Relaxed structures from a DFT study of W substituting for Ni at the coincidence interface of NiAl(110) with bcc Ta(110)

They can include metastable forms and reference structures, such as a clean host or a free molecule. Learned potentials proposed many of the starting structures, and made any amorphous part.

A periodic cell (Al48Ni47Ta36W), relaxed in r2SCAN with the first 21 atoms held:
132
Lattice="8.5906 0 0 2.8635 8.0993 0 1.9081 0.719 25.8135" pbc="T T T"
Ta 4.364 1.773 21.035
Ta 7.228 1.773 21.035
Ta 10.091 1.773 21.035
Ta 4.667 7.039 21.037
Ta 7.531 7.039 21.037
Ta 10.395 7.039 21.037
Ta 3.089 4.404 21.104
Ta 5.953 4.404 21.104
Ta 8.816 4.404 21.104
Ni 4.522 8.462 23.332
Ni 7.386 8.462 23.332
Ni 10.249 8.462 23.332
Al 3.049 2.422 23.39
Al 5.913 2.422 23.39
Al 8.776 2.422 23.39
Ni 4.52 4.415 23.36
Ni 7.384 4.415 23.36
Ni 10.247 4.415 23.36
Al 5.99 6.406 23.39
Al 8.854 6.406 23.39
Al 11.718 6.406 23.39
Al 1.178 1.679 1.605
Al 4.04 1.68 1.605
Al 6.904 1.679 1.605
Ni 2.611 3.704 1.608
Ni 5.475 3.705 1.608
Ni 8.339 3.703 1.608
Al 4.046 5.729 1.605
Al 6.91 5.729 1.606
Al 9.773 5.729 1.606
Ni 5.475 7.754 1.599
Ni 8.338 7.755 1.599
Ni 11.203 7.753 1.598
Ni 2.611 1.681 3.631
Ni 5.475 1.679 3.627
Ni 8.338 1.682 3.626
Al 4.043 3.71 3.626
Al 6.907 3.709 3.628
Al 9.771 3.711 3.627
Ni 2.613 5.739 3.627
Ni 5.474 5.736 3.627
Ni 8.339 5.737 3.629
Al 4.043 7.758 3.621
Al 6.907 7.757 3.621
Al 9.771 7.758 3.622
Al 1.18 1.69 5.649
Al 4.042 1.689 5.649
Al 6.907 1.69 5.65
Ni 2.61 3.713 5.646
Ni 5.472 3.708 5.646
Ni 8.341 3.712 5.647
Ni 5.476 7.764 5.638
Ni 8.336 7.766 5.639
Ni 11.204 7.77 5.638
Al 4.043 5.739 5.654
Al 6.905 5.737 5.651
Al 9.772 5.74 5.651
Ni 2.611 1.694 7.673
Ni 5.467 1.696 7.677
Ni 8.345 1.693 7.676
Al 4.036 3.723 7.669
Al 6.904 3.719 7.659
Al 9.77 3.72 7.67
Ni 2.606 5.735 7.685
Ni 8.338 5.744 7.678
Ni 5.48 5.752 7.686
Al 4.049 7.765 7.666
Al 6.906 7.769 7.667
Al 9.772 7.768 7.657
Al 4.058 1.699 9.695
Al 6.906 1.698 9.684
Al 9.753 1.698 9.694
Ni 2.602 3.707 9.714
Ni 5.47 3.722 9.673
Ni 8.324 3.715 9.677
Al 4.043 5.749 9.694
Al 9.768 5.747 9.697
Al 6.908 5.752 9.698
Ni 5.482 7.792 9.712
Ni 8.351 7.782 9.675
Ni 11.207 7.775 9.671
Ni 5.5 1.702 11.729
Ni 8.311 1.705 11.73
Al 4.021 3.842 11.72
Al 6.86 3.751 11.698
Al 9.684 3.821 11.742
Al 4.064 7.663 11.721
Al 6.99 7.689 11.742
Al 9.815 7.754 11.699
Ni 5.5 5.722 11.754
Ni 8.336 5.754 11.751
Ni 11.176 5.783 11.754
W 2.606 1.705 11.982
Ta 6.92 5.692 14.025
Ta 4.041 5.762 14.045
Ta 9.757 5.832 14.027
Ta 5.241 3.09 14.061
Ta 8.13 3.104 14.07
Ta 2.391 3.203 14.14
Ta 5.702 8.312 14.144
Ta 8.554 8.417 14.071
Ta 11.445 8.428 14.066
Ta 4.069 1.705 16.41
Ta 6.922 1.707 16.369
Ta 9.778 1.706 16.412
Ta 3.113 4.435 16.442
Ta 5.976 4.406 16.415
Ta 8.835 4.428 16.415
Ta 7.822 7.095 16.426
Ta 10.682 7.115 16.424
Ta 4.953 7.088 16.453
Ta 5.041 3.074 18.7
Ta 7.901 3.074 18.695
Ta 10.764 3.075 18.702
Ta 4.005 5.741 18.719
Ta 6.871 5.738 18.706
Ta 9.734 5.745 18.704
Ta 5.94 8.461 18.75
Ta 8.802 8.46 18.741
Ta 11.663 8.461 18.747
Ni 4.51 2.37 25.398
Ni 7.373 2.371 25.398
Ni 10.238 2.37 25.398
Al 5.952 4.418 25.399
Al 8.815 4.418 25.4
Al 11.679 4.418 25.399
Ni 4.53 6.466 25.398
Ni 7.394 6.466 25.398
Ni 10.257 6.466 25.398
Al 5.953 8.468 25.378
Al 8.816 8.468 25.379
Al 11.679 8.468 25.379

A periodic cell (Al48Ni47Ta36W), relaxed in r2SCAN with the first 21 atoms held:
132
Lattice="8.5906 0 0 2.8635 8.0993 0 1.9081 0.719 25.8135" pbc="T T T"
Ta 4.364 1.773 21.035
Ta 7.228 1.773 21.035
Ta 10.091 1.773 21.035
Ta 4.667 7.039 21.037
Ta 7.531 7.039 21.037
Ta 10.395 7.039 21.037
Ta 3.089 4.404 21.104
Ta 5.953 4.404 21.104
Ta 8.816 4.404 21.104
Ni 4.522 8.462 23.332
Ni 7.386 8.462 23.332
Ni 10.249 8.462 23.332
Al 3.049 2.422 23.39
Al 5.913 2.422 23.39
Al 8.776 2.422 23.39
Ni 4.52 4.415 23.36
Ni 7.384 4.415 23.36
Ni 10.247 4.415 23.36
Al 5.99 6.406 23.39
Al 8.854 6.406 23.39
Al 11.718 6.406 23.39
Al 1.178 1.679 1.61
Al 4.042 1.679 1.612
Al 6.905 1.679 1.612
Ni 2.612 3.703 1.61
Ni 5.476 3.706 1.611
Ni 8.339 3.704 1.608
Al 4.045 5.728 1.603
Al 6.91 5.728 1.602
Al 9.776 5.728 1.603
Ni 5.476 7.752 1.598
Ni 8.34 7.75 1.601
Ni 11.203 7.753 1.6
Ni 2.609 1.676 3.64
Ni 5.476 1.68 3.643
Ni 8.342 1.684 3.641
Al 4.041 3.706 3.63
Al 6.909 3.708 3.63
Al 9.773 3.709 3.629
Ni 2.613 5.737 3.625
Ni 5.475 5.733 3.617
Ni 8.341 5.741 3.617
Al 4.042 7.757 3.623
Al 6.907 7.759 3.623
Al 9.774 7.761 3.624
Ni 5.471 3.709 5.648
Ni 8.346 3.715 5.644
Al 4.042 5.737 5.644
Al 6.908 5.738 5.638
Al 9.773 5.739 5.644
Ni 5.47 7.76 5.634
Ni 8.344 7.767 5.639
Ni 11.205 7.766 5.648
Al 1.181 1.689 5.668
Al 4.04 1.688 5.662
Al 6.911 1.69 5.662
Ni 2.61 3.71 5.656
Ni 2.614 1.712 7.71
Ni 5.475 1.694 7.688
Ni 8.338 1.676 7.71
Al 4.04 3.718 7.677
Al 6.911 3.714 7.656
Al 9.766 3.715 7.679
Ni 2.612 5.744 7.669
Ni 5.474 5.741 7.652
Ni 8.341 5.746 7.652
Al 4.049 7.772 7.676
Al 6.904 7.772 7.653
Al 9.774 7.769 7.675
Al 4.047 1.705 9.718
Al 6.902 1.689 9.717
Al 9.771 1.698 9.723
Ni 2.597 3.707 9.738
Ni 5.502 3.687 9.677
Ni 8.305 3.686 9.687
Al 4.088 5.747 9.669
Al 6.908 5.747 9.671
Al 9.728 5.749 9.67
Ni 5.51 7.808 9.684
Ni 8.312 7.808 9.674
Ni 11.218 7.79 9.738
Al 4.095 3.693 11.701
Al 6.867 3.743 11.737
Al 9.649 3.701 11.728
Ni 8.273 5.744 11.714
Ni 5.543 5.752 11.714
Al 4.173 7.801 11.73
Al 6.949 7.757 11.738
Al 9.717 7.808 11.703
Ni 2.624 1.712 11.777
Ni 5.473 1.703 11.801
Ni 8.322 1.694 11.774
W 11.205 5.754 11.83
Ta 4.077 5.776 14.023
Ta 6.907 5.766 14.004
Ta 9.737 5.756 14.022
Ta 5.317 3.113 14.122
Ta 8.166 3.074 14.11
Ta 2.454 3.187 14.066
Ta 11.371 8.339 14.065
Ta 8.507 8.415 14.127
Ta 5.659 8.454 14.113
Ta 4.063 1.712 16.395
Ta 6.925 1.707 16.395
Ta 9.786 1.708 16.368
Ta 3.117 4.423 16.431
Ta 5.985 4.432 16.424
Ta 8.846 4.422 16.424
Ta 4.953 7.106 16.433
Ta 7.815 7.096 16.434
Ta 10.682 7.104 16.439
Ta 5.041 3.074 18.708
Ta 7.909 3.072 18.704
Ta 10.767 3.073 18.699
Ta 4.007 5.741 18.708
Ta 6.872 5.741 18.704
Ta 9.734 5.741 18.709
Ta 11.665 8.464 18.743
Ta 5.932 8.465 18.751
Ta 8.799 8.465 18.756
Ni 4.511 2.37 25.401
Ni 7.374 2.37 25.402
Ni 10.237 2.37 25.401
Al 5.952 4.417 25.401
Al 8.815 4.417 25.401
Al 11.679 4.417 25.4
Ni 4.53 6.465 25.395
Ni 7.394 6.466 25.396
Ni 10.257 6.464 25.397
Al 5.952 8.469 25.379
Al 8.817 8.469 25.379
Al 11.68 8.468 25.38

A periodic cell (Al48Ni47Ta36W), relaxed in r2SCAN with the first 21 atoms held:
132
Lattice="8.5906 0 0 2.8635 8.0993 0 1.9081 0.719 25.8135" pbc="T T T"
Ta 4.364 1.773 21.035
Ta 7.228 1.773 21.035
Ta 10.091 1.773 21.035
Ta 4.667 7.039 21.037
Ta 7.531 7.039 21.037
Ta 10.395 7.039 21.037
Ta 3.089 4.404 21.104
Ta 5.953 4.404 21.104
Ta 8.816 4.404 21.104
Ni 4.522 8.462 23.332
Ni 7.386 8.462 23.332
Ni 10.249 8.462 23.332
Al 3.049 2.422 23.39
Al 5.913 2.422 23.39
Al 8.776 2.422 23.39
Ni 4.52 4.415 23.36
Ni 7.384 4.415 23.36
Ni 10.247 4.415 23.36
Al 5.99 6.406 23.39
Al 8.854 6.406 23.39
Al 11.718 6.406 23.39
Al 1.178 1.666 1.605
Al 4.039 1.668 1.606
Al 6.904 1.669 1.605
Ni 2.608 3.689 1.609
Ni 5.475 3.692 1.61
Ni 8.341 3.692 1.609
Al 4.044 5.714 1.602
Al 6.912 5.715 1.603
Al 9.772 5.716 1.603
Ni 5.476 7.735 1.582
Ni 8.337 7.746 1.583
Ni 11.202 7.741 1.596
Ni 2.609 1.663 3.629
Ni 5.474 1.665 3.629
Ni 8.339 1.659 3.627
Al 4.038 3.692 3.63
Al 6.909 3.689 3.63
Al 9.77 3.691 3.638
Ni 2.61 5.722 3.621
Ni 5.473 5.716 3.619
Ni 8.341 5.716 3.62
Al 4.048 7.741 3.61
Al 6.907 7.74 3.608
Al 9.764 7.74 3.611
Al 1.186 1.673 5.649
Al 4.038 1.675 5.643
Al 6.901 1.665 5.649
Al 4.047 5.719 5.641
Al 6.91 5.709 5.631
Al 9.761 5.712 5.644
Ni 5.484 7.745 5.629
Ni 8.33 7.744 5.633
Ni 11.2 7.744 5.612
Ni 2.617 3.718 5.681
Ni 5.473 3.691 5.654
Ni 8.33 3.665 5.677
Al 4.092 7.74 7.62
Al 9.723 7.742 7.625
Ni 2.629 1.682 7.676
Ni 5.447 1.682 7.673
Ni 8.341 1.677 7.672
Al 4.043 3.699 7.683
Al 6.899 3.676 7.682
Al 9.766 3.69 7.682
Ni 2.608 5.711 7.665
Ni 5.507 5.7 7.653
Ni 8.307 5.697 7.662
Al 6.907 7.742 7.666
Al 4.042 1.671 9.738
Al 6.862 1.699 9.747
Al 9.807 1.708 9.748
Ni 2.605 3.655 9.716
Ni 5.465 3.663 9.719
Ni 8.322 3.687 9.71
Al 4.099 5.66 9.716
Al 6.901 5.706 9.719
Al 9.718 5.665 9.717
W 11.213 7.731 9.712
Ni 5.535 7.76 9.715
Ni 8.291 7.752 9.718
Al 4.003 3.743 11.743
Al 6.872 3.7 11.742
Al 9.724 3.726 11.742
Ni 2.633 1.703 11.821
Ni 5.428 1.693 11.824
Ni 8.338 1.678 11.813
Ni 5.506 5.686 11.796
Ni 8.302 5.69 11.792
Ni 11.192 5.715 11.783
Al 4.143 7.712 11.793
Al 6.941 7.717 11.764
Al 9.745 7.718 11.797
Ta 4.035 5.771 14.037
Ta 6.899 5.77 14.036
Ta 9.76 5.774 14.036
Ta 5.331 3.141 14.098
Ta 8.198 3.148 14.102
Ta 2.469 3.162 14.087
Ta 5.629 8.418 14.113
Ta 8.484 8.413 14.12
Ta 11.35 8.411 14.1
Ta 4.066 1.719 16.396
Ta 6.93 1.717 16.395
Ta 9.792 1.714 16.386
Ta 3.124 4.435 16.43
Ta 5.986 4.434 16.429
Ta 8.853 4.435 16.431
Ta 4.95 7.102 16.438
Ta 7.813 7.102 16.444
Ta 10.679 7.107 16.436
Ta 5.048 3.075 18.703
Ta 7.912 3.076 18.703
Ta 10.774 3.074 18.701
Ta 4.01 5.744 18.711
Ta 6.874 5.744 18.713
Ta 9.738 5.745 18.712
Ta 5.936 8.465 18.749
Ta 11.663 8.466 18.748
Ta 8.799 8.465 18.751
Ni 4.51 2.367 25.397
Ni 7.373 2.366 25.399
Ni 10.237 2.366 25.4
Al 5.952 4.413 25.4
Al 8.815 4.413 25.4
Al 11.678 4.413 25.399
Ni 4.529 6.462 25.398
Ni 7.394 6.462 25.397
Ni 10.258 6.462 25.395
Al 5.951 8.463 25.375
Al 8.816 8.464 25.372
Al 11.681 8.464 25.375

A periodic cell (Al48Ni47Ta36W), relaxed in r2SCAN with the first 21 atoms held:
132
Lattice="8.5906 0 0 2.8635 8.0993 0 1.9081 0.719 25.8135" pbc="T T T"
Ta 4.364 1.773 21.035
Ta 7.228 1.773 21.035
Ta 10.091 1.773 21.035
Ta 4.667 7.039 21.037
Ta 7.531 7.039 21.037
Ta 10.395 7.039 21.037
Ta 3.089 4.404 21.104
Ta 5.953 4.404 21.104
Ta 8.816 4.404 21.104
Ni 4.522 8.462 23.332
Ni 7.386 8.462 23.332
Ni 10.249 8.462 23.332
Al 3.049 2.422 23.39
Al 5.913 2.422 23.39
Al 8.776 2.422 23.39
Ni 4.52 4.415 23.36
Ni 7.384 4.415 23.36
Ni 10.247 4.415 23.36
Al 5.99 6.406 23.39
Al 8.854 6.406 23.39
Al 11.718 6.406 23.39
Al 1.177 1.691 1.606
Al 4.041 1.688 1.606
Al 6.909 1.689 1.607
Ni 2.613 3.715 1.604
Ni 5.478 3.71 1.592
Ni 8.34 3.723 1.589
Al 4.048 5.739 1.602
Al 6.909 5.742 1.603
Al 9.777 5.742 1.602
Ni 5.474 7.763 1.6
Ni 8.341 7.764 1.601
Ni 11.207 7.766 1.6
Ni 2.612 1.699 3.628
Ni 5.477 1.694 3.629
Ni 8.343 1.694 3.63
Al 4.051 3.725 3.616
Al 6.909 3.724 3.613
Al 9.767 3.724 3.615
Ni 2.616 5.75 3.621
Ni 5.476 5.756 3.619
Ni 8.342 5.757 3.619
Al 4.046 7.775 3.633
Al 6.906 7.777 3.625
Al 9.777 7.773 3.626
Al 1.176 1.705 5.649
Al 4.051 1.713 5.649
Al 6.913 1.702 5.643
Ni 2.615 3.733 5.618
Ni 5.487 3.732 5.64
Ni 8.332 3.731 5.637
Al 4.055 5.764 5.643
Al 6.907 5.766 5.632
Al 9.768 5.757 5.641
Ni 8.342 7.785 5.647
Ni 5.486 7.811 5.67
Ni 11.199 7.757 5.674
Al 4.092 3.743 7.627
Al 9.723 3.745 7.622
Ni 2.612 1.711 7.673
Ni 5.505 1.705 7.672
Ni 8.322 1.704 7.676
Al 6.908 3.744 7.669
Ni 2.617 5.777 7.663
Ni 5.508 5.788 7.662
Ni 8.309 5.785 7.654
Al 4.05 7.797 7.68
Al 6.917 7.809 7.681
Al 9.772 7.787 7.68
Al 4.087 1.696 9.747
Al 6.909 1.724 9.738
Al 9.736 1.688 9.747
Ni 5.524 3.744 9.719
Ni 8.281 3.736 9.718
W 2.603 3.765 9.712
Al 4.098 5.832 9.719
Al 6.915 5.79 9.72
Al 9.717 5.836 9.717
Ni 5.494 7.809 9.709
Ni 8.35 7.833 9.718
Ni 11.21 7.841 9.714
Al 4.093 7.779 11.743
Al 6.945 7.805 11.743
Al 9.813 7.764 11.745
Ni 2.607 1.727 11.816
Ni 5.517 1.715 11.823
Ni 8.315 1.707 11.821
Al 4.072 3.79 11.796
Al 6.876 3.789 11.763
Al 9.677 3.795 11.792
Ni 5.516 5.814 11.794
Ni 8.312 5.817 11.797
Ni 11.214 5.789 11.78
Ta 4.053 5.754 14.036
Ta 6.915 5.759 14.037
Ta 9.779 5.758 14.036
Ta 2.479 3.108 14.096
Ta 5.346 3.112 14.116
Ta 8.201 3.106 14.11
Ta 5.626 8.371 14.106
Ta 8.492 8.382 14.102
Ta 11.354 8.365 14.091
Ta 4.059 1.695 16.394
Ta 6.924 1.693 16.394
Ta 9.787 1.697 16.386
Ta 3.122 4.416 16.426
Ta 5.989 4.421 16.434
Ta 8.851 4.421 16.428
Ta 4.949 7.087 16.442
Ta 7.815 7.088 16.44
Ta 10.678 7.086 16.44
Ta 5.043 3.069 18.703
Ta 7.907 3.069 18.701
Ta 10.772 3.069 18.701
Ta 4.008 5.735 18.712
Ta 6.873 5.737 18.713
Ta 9.736 5.736 18.711
Ta 5.931 8.457 18.749
Ta 11.66 8.459 18.748
Ta 8.796 8.458 18.75
Ni 4.511 2.374 25.401
Ni 7.374 2.376 25.4
Ni 10.238 2.375 25.398
Al 5.951 4.422 25.396
Al 8.816 4.422 25.393
Al 11.682 4.422 25.396
Ni 4.531 6.471 25.397
Ni 7.394 6.47 25.396
Ni 10.258 6.469 25.398
Al 5.953 8.473 25.378
Al 8.817 8.473 25.38
Al 11.681 8.474 25.38

A slab (Al48Ni47Ta36W), relaxed in r2SCAN with the first 21 atoms held:
132
Lattice="8.5906 0 0 2.8635 8.0993 0 0 0 36.48" pbc="T T F"
Ta 1.503 1.775 13.38
Ta 4.367 1.775 13.38
Ta 7.23 1.775 13.38
Ta 3.086 4.408 13.448
Ta 5.95 4.408 13.448
Ta 8.814 4.408 13.448
Ta 4.67 7.041 13.38
Ta 7.533 7.041 13.38
Ta 10.397 7.041 13.38
Ni 1.654 0.359 15.676
Ni 4.518 0.359 15.676
Ni 7.381 0.359 15.676
Al 3.048 2.416 15.734
Al 5.911 2.416 15.734
Al 8.775 2.416 15.734
Ni 1.654 4.408 15.704
Ni 4.518 4.408 15.704
Ni 7.382 4.408 15.704
Al 3.125 6.4 15.734
Al 5.989 6.4 15.734
Al 8.852 6.4 15.734
Ta 0.222 0.36 6.504
Ta 3.085 0.36 6.504
Ta 5.949 0.36 6.504
Ta 2.129 3.049 6.502
Ta 4.994 3.049 6.502
Ta 7.857 3.049 6.502
Ta 4.042 5.771 6.502
Ta 6.905 5.771 6.502
Ta 9.769 5.771 6.502
Ta 1.189 1.707 8.743
Ta 4.053 1.707 8.743
Ta 6.916 1.707 8.743
Ta 3.086 4.409 8.725
Ta 5.949 4.409 8.725
Ta 8.813 4.409 8.725
Ta 4.982 7.112 8.743
Ta 7.846 7.112 8.743
Ta 10.709 7.112 8.743
Ta 2.166 3.08 11.048
Ta 5.03 3.08 11.048
Ta 7.894 3.08 11.048
Ta 4.005 5.738 11.048
Ta 6.868 5.738 11.048
Ta 9.732 5.738 11.048
Ta 0.223 0.359 11.1
Ta 3.086 0.36 11.1
Ta 5.949 0.36 11.1
Al 0.223 0.357 17.728
Al 3.087 0.357 17.729
Al 5.95 0.357 17.729
Ni 1.645 2.359 17.746
Ni 4.508 2.359 17.747
Ni 7.372 2.36 17.746
Al 3.087 4.407 17.75
Al 5.95 4.407 17.75
Al 8.813 4.407 17.749
Ni 4.528 6.454 17.745
Ni 7.392 6.455 17.745
Ni 10.255 6.454 17.747
Ni 1.654 0.355 19.767
Ni 4.517 0.356 19.768
Ni 7.383 0.355 19.766
Al 3.084 2.381 19.772
Al 5.947 2.381 19.772
Al 8.811 2.381 19.769
Ni 1.654 4.406 19.775
Ni 4.519 4.405 19.777
Ni 7.383 4.406 19.776
Al 3.09 6.429 19.771
Al 5.953 6.43 19.77
Al 8.816 6.43 19.771
Al 0.225 0.354 21.797
Al 3.084 0.356 21.794
Al 5.951 0.355 21.793
Ni 1.65 2.379 21.791
Ni 4.518 2.376 21.799
Ni 7.386 2.372 21.791
Al 3.086 4.404 21.797
Al 5.953 4.403 21.799
Al 8.812 4.405 21.801
Ni 4.521 6.431 21.794
Ni 7.38 6.435 21.794
Ni 10.246 6.433 21.796
Ni 1.658 0.352 23.821
Ni 4.515 0.357 23.812
Ni 7.382 0.352 23.817
Al 3.078 2.38 23.82
Al 5.958 2.378 23.82
Al 8.814 2.379 23.828
Ni 1.654 4.405 23.824
Ni 4.522 4.4 23.82
Ni 7.379 4.405 23.829
Al 3.092 6.426 23.821
Al 5.95 6.428 23.825
Al 8.809 6.43 23.821
Al 0.225 0.352 25.838
Al 3.088 0.354 25.85
Al 5.947 0.356 25.842
Ni 4.519 2.377 25.829
Al 3.091 4.4 25.846
Al 8.812 4.404 25.842
Ni 10.246 6.428 25.837
Ni 1.654 2.381 25.877
Ni 7.383 2.374 25.876
Al 5.948 4.401 25.854
Ni 4.522 6.413 25.866
Ni 7.378 6.442 25.866
Ni 1.643 0.347 27.849
Ni 7.391 0.348 27.846
Al 3.083 6.421 27.849
Al 8.818 6.435 27.849
Ni 4.521 0.354 27.887
Al 3.081 2.374 27.866
Al 5.956 2.38 27.866
Al 8.814 2.378 27.909
Ni 1.647 4.407 27.851
Ni 4.516 4.401 27.892
Ni 7.394 4.409 27.854
Al 5.95 6.428 27.883
Ni 1.664 2.369 29.834
Ni 7.373 2.389 29.834
Ni 4.476 6.43 29.777
Ni 7.424 6.426 29.776
Ni 10.246 6.428 29.756
Al 3.031 0.268 30.032
Al 6.019 0.288 30.049
Al 0.217 0.359 29.967
W 4.518 2.38 30.026
Al 8.82 4.398 29.969
Al 6.006 4.489 30.035
Al 3.017 4.47 30.052

A slab (Al48Ni47Ta36W), relaxed in r2SCAN with the first 21 atoms held:
132
Lattice="8.5906 0 0 2.8635 8.0993 0 0 0 36.48" pbc="T T F"
Ta 1.503 1.775 13.38
Ta 4.367 1.775 13.38
Ta 7.23 1.775 13.38
Ta 3.086 4.408 13.448
Ta 5.95 4.408 13.448
Ta 8.814 4.408 13.448
Ta 4.67 7.041 13.38
Ta 7.533 7.041 13.38
Ta 10.397 7.041 13.38
Ni 1.654 0.359 15.676
Ni 4.518 0.359 15.676
Ni 7.381 0.359 15.676
Al 3.048 2.416 15.734
Al 5.911 2.416 15.734
Al 8.775 2.416 15.734
Ni 1.654 4.408 15.704
Ni 4.518 4.408 15.704
Ni 7.382 4.408 15.704
Al 3.125 6.4 15.734
Al 5.989 6.4 15.734
Al 8.852 6.4 15.734
Ta 0.223 0.358 6.507
Ta 3.087 0.358 6.507
Ta 5.95 0.358 6.506
Ta 2.131 3.046 6.505
Ta 4.994 3.046 6.505
Ta 7.858 3.046 6.505
Ta 4.043 5.769 6.505
Ta 6.906 5.769 6.505
Ta 9.77 5.769 6.505
Ta 1.19 1.705 8.746
Ta 4.054 1.705 8.745
Ta 6.917 1.705 8.746
Ta 3.087 4.408 8.727
Ta 5.951 4.408 8.727
Ta 8.814 4.408 8.727
Ta 4.983 7.11 8.746
Ta 7.847 7.11 8.746
Ta 10.711 7.11 8.746
Ta 2.168 3.079 11.049
Ta 5.031 3.079 11.049
Ta 7.894 3.079 11.049
Ta 4.006 5.737 11.049
Ta 6.87 5.737 11.049
Ta 9.733 5.737 11.049
Ta 0.223 0.358 11.102
Ta 3.087 0.358 11.102
Ta 5.95 0.358 11.102
Al 0.222 0.359 17.73
Al 3.086 0.359 17.729
Al 5.95 0.359 17.73
Ni 1.645 2.361 17.746
Ni 4.508 2.361 17.748
Ni 7.372 2.363 17.747
Al 3.087 4.409 17.747
Al 5.949 4.409 17.747
Al 8.814 4.409 17.746
Ni 4.528 6.456 17.747
Ni 7.392 6.456 17.746
Ni 10.255 6.455 17.747
Ni 1.656 0.361 19.769
Ni 4.516 0.358 19.769
Ni 7.382 0.359 19.77
Al 3.083 2.385 19.771
Al 5.947 2.382 19.771
Al 8.812 2.384 19.773
Ni 1.653 4.413 19.766
Ni 4.518 4.409 19.774
Ni 7.383 4.405 19.766
Al 3.09 6.436 19.771
Al 5.953 6.433 19.771
Al 8.815 6.435 19.773
Al 0.225 0.359 21.799
Al 3.086 0.36 21.803
Al 5.947 0.36 21.799
Ni 1.657 2.382 21.794
Ni 4.516 2.383 21.793
Ni 7.379 2.382 21.797
Al 3.083 4.409 21.792
Al 5.954 4.41 21.792
Al 8.813 4.41 21.795
Ni 4.52 6.436 21.792
Ni 7.379 6.437 21.794
Ni 10.248 6.438 21.797
Ni 1.651 0.34 23.842
Ni 4.521 0.382 23.842
Ni 7.382 0.361 23.822
Al 3.084 2.383 23.823
Al 5.949 2.387 23.823
Al 8.817 2.381 23.81
Ni 1.657 4.411 23.828
Ni 4.518 4.41 23.801
Ni 7.379 4.41 23.828
Al 3.087 6.434 23.823
Al 5.952 6.437 23.823
Al 8.81 6.439 23.81
Al 5.953 0.367 25.85
Ni 1.636 2.377 25.842
Ni 7.408 2.372 25.84
Al 3.064 4.414 25.835
Al 5.972 4.407 25.835
Al 8.813 4.41 25.845
Ni 7.401 6.444 25.842
Ni 10.219 6.449 25.839
Al 0.22 0.355 25.85
Al 3.086 0.361 25.854
Ni 4.512 2.378 25.871
Ni 4.524 6.443 25.871
Ni 1.64 0.367 27.881
Ni 4.533 0.354 27.881
Ni 7.381 0.361 27.89
Al 3.034 2.321 27.897
Al 6.005 2.329 27.886
Al 8.813 2.378 27.889
Ni 1.612 4.411 27.885
Ni 7.424 4.409 27.885
Al 8.814 6.443 27.889
Al 3.03 6.492 27.886
Al 6.002 6.5 27.897
W 4.518 4.41 27.992
Ni 1.629 2.363 29.835
Ni 4.52 2.385 29.837
Ni 7.404 2.372 29.83
Ni 4.516 6.436 29.837
Ni 10.223 6.448 29.83
Ni 7.407 6.458 29.834
Al 0.222 0.342 30.028
Al 3.087 0.361 30.036
Al 5.951 0.379 30.028
Al 8.813 4.41 30.035
Al 2.981 4.404 30.13
Al 6.055 4.415 30.131
